Calculated properties

1. reactant complex (RC) for the ligand-exchange reaction NbH2F3 + BH3 → NbH3F2 + BH2F in the gas phase, singlet: ωB97X-D3(BJ) H–B Mayer BO (additional inter-reactant bond) 0.70, net Hirshfeld charge on the first reactant moiety 0.12 e
2. reactant complex (RC) for the ligand-exchange reaction MoHCl3 + BH3 → MoH2Cl2 + BH2Cl in the gas phase, triplet: ωB97X-D3(BJ) H–B Mayer BO (additional inter-reactant bond) 0.73, net Hirshfeld charge on the first reactant moiety 0.09 e, sum of atomic spin populations over the first reactant 1.94
3. reactant complex (RC) for the ligand-exchange reaction HfH2Cl2 + BH3 → HfH3Cl + BH2Cl in the gas phase, singlet: ωB97X-D3(BJ) H–B Mayer BO (additional inter-reactant bond) 0.66, net Hirshfeld charge on the first reactant moiety 0.13 e
4. reactant complex (RC) for the ligand-exchange reaction ZrH2Cl2 + BH3 → ZrH3Cl + BH2Cl in the gas phase, singlet: ωB97X-D3(BJ) H–B Mayer BO (additional inter-reactant bond) 0.69, net Hirshfeld charge on the first reactant moiety 0.13 e